Computed values

PBEsol gives GaAlN2 [P3m1] a mean atomic volume of 10.9 Å3/atom.